compound; symmetry; system; theory; remark; result
α-cristobalite SiO2(101) with 4.9 Si-H per nm²; -; reaction Ru(tmm)(CO)3 → Ru(tmm)(CO)2* + CO (Ru(tmm)(CO)3 = tricarbonyl(trimethylenemethane)ruthenium), 1.63 nm² cell; ωB97M-V//r2SCAN+rVV10; "r2SCAN+rVV10 missed its lab check on barriers; a higher saddle may lie on the way"; "activation barrier (from the adsorbed state) 1.67 eV; transition-state energy (relative to the separated reactants) 1.20 eV"
amorphous indium gallium zinc oxide with an atomic ratio of In:Ga:Zn = 2:1:1; -; "H atom (neighbours Zn at 1.68 Å (which has 3 O), Ga at 1.70 Å (4 O); nearest O at 2.44 and 2.52 Å; H at 1.94 Å) at an O vacancy holding two H (charge +1; as two H on metals; the missing O was bonded to 1 In, 1 Ga and 1 Zn; nearest metals Zn at 1.7 Å, Ga at 2.0 Å, In at 2.3 Å, Ga at 2.8 Å and Zn at 3.6 Å)"; HSE06 on r2SCAN geometries; "a learned potential made the glass; the structure isn't a minimum in HSE06; this form is never the stable one in HSE06"; "isotropic ¹H hyperfine coupling 400 MHz; principal ¹H hyperfine value (smallest in size) 395 MHz; principal ¹H hyperfine value (middle in size) 397 MHz; principal ¹H hyperfine value (largest in size) 408 MHz"
gaseous BCl2(NHMe); -; name: dichloro(methylamino)borane; ωB97X-D3(BJ); -; "B-Cl distance (center to ligand) 1.766 Å; B-N distance 1.385 Å; Cl-B-Cl angle 119 degrees; smallest Cl-B-N angle 119 degrees; largest Cl-B-N angle 122 degrees"
free-standing (100) slab of polar orthorhombic (Pca21) ZrO2 with 6 cation layers; -; polar axis c, 1×2 cell, bare, doped with 1 Ti for Zr per 51 Å² cell, dopants in the middle layers; PBEsol on r2SCAN+rVV10 geometries; "not checked against measurements; includes the doped film's leaving its phase"; "solution energy (taking up rutile TiO2 and giving off monoclinic ZrO2) -0.417 eV per Ti; magnitude of the change on doping in the vacuum-level step 0.05 eV"
reaction Al(C2H5)(Cp)* → Al(C2H5)* + (Cp)* on Al/Ni-terminated NiAl(110); -; -; r2SCAN+rVV10//rev-vdW-DF2; "the same calculation in rev-vdW-DF2 missed its lab check; no saddle was found on the path"; energy of the proposed path's top above the adsorbed reactant 0.15 eV
free-standing (100) slab of polar orthorhombic (Pca21) HfO2 with 6 cation layers; -; polar c axis, -3% in-plane biaxial strain, unpassivated; LDA on r2SCAN+rVV10 geometries; not checked against measurements; "surface energy (mean of both faces, relative to the equally strained crystal) 2.0 J/m²; energy relative to the bulk monoclinic (P21/c) phase without strain 577.2 meV per cation; energy of the equally strained crystal that it was cut from relative to the bulk monoclinic (P21/c) phase without strain 89.3 meV per cation; magnitude of the difference between its faces' vacuum levels 0.00 eV"
the aqueous oxidation of the Si-Ge bond of SiH2(GeH3)-GeH3 (a cluster model of SiGe) by HO2⁻; -; 3 further explicit waters, etchant at 1 mol/L, multistep oxidation; ωB97M-V/SMD//B3LYP-D4; this method missed its lab check; "Gibbs energy of the reactant complex relative to the separated reactants (25 °C) 20.2 kJ/mol; Gibbs energy of the first transition state relative to the separated reactants (Si-O forms, 25 °C) 28.6 kJ/mol; Gibbs energy of the intermediate relative to the separated reactants (adduct, 25 °C) 15.9 kJ/mol; Gibbs energy of the second transition state relative to the separated reactants (Ge-O forms, Si-Ge breaks and O-O breaks, 25 °C) 57.0 kJ/mol; Gibbs energy of the product complex relative to the separated reactants (25 °C) -415.1 kJ/mol"
interstitial oxygen in amorphous gallium zinc oxide (Ga:Zn = 5:1); -; site hosting a peroxide anion at net defect charge 0, cation–O distances 1.88 Å (Ga) and 2.33 Å (Zn) for one atom, 1.96 Å (Ga) and 2.05 Å (Zn) for the other, electron chemical potential at the CBM, ½O2 reference state; r2SCAN; "a learned potential made the glass; not checked against measurements, and a related check on crystals missed; one site in one model"; "formation energy (charge 0) 1.19 eV; formation energy (charge -2) -0.93 eV"
the gas-phase dissociative ionization e⁻ + SiBrI2 → SiBrI⁺ + I + 2 e⁻; -; -; PBE0-D3(BJ)//ωB97X-D3(BJ); not checked against measurements; thermochemical threshold energy at 0 K 10.54 eV
4-monolayer WS2 film stacked AbA, CaC, BcB, CbC from bottom to top; -; stacking order: bottom → top, anions: uppercase; optB86b-vdW; not checked against measurements; "valence band maximum relative to the vacuum above -5.309 eV; conduction band minimum relative to the vacuum above -4.178 eV"
one Cr atom on free-standing monolayer 1H-WSe2 with two Se vacancies, one in each face and as close as they can be; -; -; rev-vdW-DF2 on r2SCAN+rVV10 geometries; "not checked against measurements; the top is a crossing of two electronic states; assumes that the spin changes freely"; barrier to pass through the sheet from where it lands 1.62 eV
amorphous indium gallium zinc oxide with an atomic ratio of In:Ga:Zn = 1:1:2; -; O atom (bonded to 1 In and 2 Zn at 1.83 to 2.04 Å), sample 4, generated by quenching, no defect introduced; r2SCAN with semicore states; "such values missed their lab check; a learned potential made the glass"; quadrupole coupling C_Q of ¹⁷O 2.91 MHz
an adlayer of NH on Si-terminated NbSi2(10-12); -; 1.53 nm² cell; optB88-vdW//rev-vdW-DF2; "not checked against measurements; the surface itself rearranges; lies above a mixture of thinner and denser layers in rev-vdW-DF2"; mean formation energy per adsorbate (11.7 per nm², against NH3(g) and H2(g)) -0.64 eV
hydroxylated α-Al2O3(0001) slab carrying 15.3 bridging OH groups per square nanometer of surface; -; "F atom (bonded to Br; accepting 2 H bonds from O; one of 3 alike) of intact adsorbed BrF3, adsorbate coverage of 0.73 per nm²"; r2SCAN on r2SCAN+rVV10 geometries; -; "Bader charge of F (ground state) -0.59 e; range of the initial-state F 1s shifts over the like atoms (highest less lowest) 0.32 eV"
bare Ru(0001) versus methylated amorphous SiO2 (a model of SiOCH), with 2.8 Si-CH3 and 1.4 OH per nm²; -; "initial uptake of tricarbonyl(trimethylenemethane)ruthenium after the inhibitor butylphosphonic acid (100 Pa; a full layer wherever it stays), precursor at 10 Pa"; transition-state theory on rev-vdW-DF2//r2SCAN+rVV10 (no better than guessing on published processes); "this method missed its lab check on sticking probabilities; first steps on ideal surfaces, not a film's selectivity; one patch of a glass that a learned potential made; the limits are for a further step that takes 1 s or no time; the slab may have a lower form; this approach missed its lab check on selectivity; uptake on Ru(0001) is rough"; "lower limit of log10 of the uptake rate on Ru(0001) over that on SiOCH (150 °C) -54.6; lower limit of log10 of the uptake rate on Ru(0001) over that on SiOCH (250 °C) -44.3; upper limit of log10 of the uptake rate on Ru(0001) over that on SiOCH (150 °C) -52.2; upper limit of log10 of the uptake rate on Ru(0001) over that on SiOCH (250 °C) -40.6"
Mo3Si (trimolybdenum silicide); Pm-3n; F(i); r2SCAN; -; "relaxation volume (216-site supercell) 12.4 Å³; distance from the defect atom to the nearest Si atom 1.76 Å; Bader charge of the F defect atom -0.95 e"
the aqueous oxidation of the Ge-H bond of GeH2(GeH3)-H (a cluster model of germanium) by H2O2; -; 3 further explicit waters, etchant at 1 mol/L, one-step oxidation; ωB97M-V/C-PCM//B3LYP-D4; this method missed its lab check; "Gibbs energy of the reactant complex relative to the separated reactants (25 °C) 38.1 kJ/mol; Gibbs energy of the product complex relative to the separated reactants (25 °C) -330.2 kJ/mol"
AuAl2 (purple plague); Fm-3m; O bound to the Au vacancy, O coordinated by 3 Al, vacancy formation energy included, O from H2O releasing H2, removed Au referenced to elemental Au; r2SCAN+rVV10 on rescaled r2SCAN geometries; not checked against measurements; "solution energy (without zero-point energy) 1.61 eV; solution energy (with zero-point energy from r2SCAN) 1.38 eV"
anatase (titanium dioxide); -; Vac(O), charge +2, atom: O with 2 Ti at 1.80 Å, part of the defect; r2SCAN ΔSCF; such values missed their lab check; "core-level O 1s binding-energy shift (relative to the perfect crystal) 0.34 eV; initial-state part of the O 1s shift (relative to the perfect crystal) 0.29 eV; final-state (screening) part of the O 1s shift (relative to the perfect crystal) 0.05 eV"
isolated slab of 6 cation layers cleaved from bulk α-Ga2O3 (corundum, R-3c) along the (11-20) plane; -; hkl relative to a 5.0 Å × 5.0 Å × 13.4 Å cell, unpassivated; r2SCAN on r2SCAN+rVV10 geometries; not checked against measurements; "surface energy (mean of both faces) 1.6 J/m²; energy relative to the bulk β (C2/m) phase 355.9 meV per cation; energy of the crystal that it was cut from relative to the bulk β (C2/m) phase 28.6 meV per cation; magnitude of the difference between its faces' vacuum levels 0.00 eV"
gas-phase dissociative ionization e⁻ + Mo(EtCp)2H2 → Mo(EtCp)2H⁺ + H + 2 e⁻; -; -; r2SCAN-D4//ωB97X-D3(BJ); "not checked against measurements; a ground state's spin is unsure"; thermochemical threshold energy at 0 K 8.54 eV
an O vacancy in amorphous In2O3; -; 21 sampled sites that can trap electrons, Fermi level at the conduction band minimum; r2SCAN; "a learned potential made the glass; not checked against measurements"; share of sites whose stable charge is +2 100 %
Rh(111) (clean surface); -; "C atom (bonded to 2 F and C, and to Rh of the surface; one of 2 alike) of intact adsorbed hexafluorobutadiene, adsorbate coverage of 1.01 per nm²"; r2SCAN ΔSCF on r2SCAN+rVV10 geometries; its lab check passed, but had no case like this; core-level C 1s binding energy (from the Fermi level, calibrated to one measured line) 287.19 eV
La–Al co-doped polar o-phase ZrO2 (Pca2_1) with La on 6.25% and Al on 6.25% of cation sites, compensated by vacancies on 3.12% of O sites; -; relaxed lattice parameters and positions (zero stress), one Zr28La2Al2O62 SQS, no configurational averaging; PBEsol; "not checked against measurements; the polar phase is strongly distorted"; "Hill bulk modulus 179 GPa; Hill shear modulus 72 GPa"